First-principles data

## a-Al2O3 with a surface OH coverage of 7.2 per nm², reaction OH* + FC6H4NH2 → C6H5FN* + H2O, 1.11 nm² periodic slab model
r2SCAN+rVV10 results
remark: one patch of a glass that a learned potential made; the slab has a lower form
Al-N distance of the bond formed in the reaction, in the product geometry: 1.84 Å

## α-cristobalite SiO2(101) with 4.9 NH2 per nm², reaction N-H* + AlMe3 → N-AlMe2* + CH4 (first ligand exchange), 1.63 nm² cell
r2SCAN+rVV10 results
remark: the surface is metastable, as it has a lower form
final length of the Al-N bond formed in the reaction: 1.80 Å